Calculated properties

Compound & System & Functional & Remark & Reactive adsorption energy from the gas (negative if exothermic) [eV] \\
\hline
acetylacetone (enol) adsorbed on GaN(10-10), with one NH2 on each top Ga and one H on each top N & coverage 1.01 per nm², reacted: split into C5H7O2 (unbound) and H (on N), 1 O-H bond opened & RPBE-D3//r²SCAN+rVV10 & not checked against measurements; other products may be lower & -1.22 \\
B2H6 adsorbed on fluorinated bixbyite Y2O3(111), with 3.1 bridging F per nm² & coverage 0.52 per nm², reacted: 1 of its B on 1 O and 1 Y, 1 of its B on 1 Y, 2 of its H on 1 Y, rearranged, and in the adsorbate 1 B-H bond opened & r²SCAN+rVV10 & not checked against measurements; other products may be lower & -1.94 \\
TaCl5 on the clean rutile TiO2(110) surface & coverage 0.87 per nm², reacted: split into TaCl4 (on O and Ti) and Cl (on Ti), 1 Ta-Cl bond opened & r²SCAN+rVV10 & not checked against measurements; depends on the slab's thickness; other products may be lower & -2.65 \\
Zr(NMe2)4 adsorbed on hydroxylated bixbyite In2O3(111), with 3.4 bridging OH per nm² & coverage 0.56 per nm², reacted: ZrC8H25N4 (with H from the surface, on In and O) & RPBE-D3//r²SCAN+rVV10 & not checked against measurements; other products may be lower & -2.32 \\
W(NtBu)2(NMe2)2 adsorbed on bare Ta(110) & coverage 0.81 per nm², reacted: split into WC10H24N3 (on Ta), C2H4N (on Ta) and 2 × H (on Ta), 1 W-N and 2 C-H bonds opened & rev-vdW-DF2 & the same calculation in r2SCAN+rVV10 missed its lab check; other products may be lower & -6.46 \\
F2 on OH/H-terminated Ge(100)-(2×1), one of each per dimer, with the OH groups all on one side of the dimer row & coverage 0.78 per nm², reacted: split into 2 × F (on Ge), 1 F-F bond opened & r²SCAN+rVV10 & not checked against measurements & -6.52 \\
acetic acid adsorbed on hydroxylated tetragonal SrTiO3(001), SrO-ended, with 3.3 OH that bridge two Sr and 3.3 lattice OH per nm² & coverage 0.83 per nm², reacted: split into C2H3O2 (on Sr) and H (on O), 1 O-H bond opened & RPBE-D3//r²SCAN+rVV10 & not checked against measurements; the real surface's reconstruction is left out; the surface is metastable, as it has a lower form; other products may be lower & -1.80 \\
NF3 adsorbate on a bare β-Si3N4(0001) slab & coverage 0.67 per nm², reacted: split into N (on N) and 3 × F (on Si), 3 F-N bonds opened & rev-vdW-DF2//r²SCAN+rVV10 & not checked against measurements; the surface is metastable, as it has a lower form; other products may be lower & -12.36 \\
Cl2 on the aminated (001) surface of monoclinic HfO2, carrying 3.8 bridging NH2 and 3.8 bridging OH groups per nm² & coverage 0.95 per nm², reacted: split into Cl (on Hf) and Cl (on N), 1 Cl-Cl bond opened & rev-vdW-DF2//r²SCAN+rVV10 & not checked against measurements; the surface is metastable, as it has a lower form; other products may be lower & -1.19 \\
ClF3 adsorbed on the bare (111) facet of Pt & coverage 0.94 per nm², reacted: split into FCl (on Pt) and 2 × F (on Pt), 2 Cl-F bonds opened & r²SCAN+rVV10 & this method missed its lab check; other products may be lower & -3.50 \\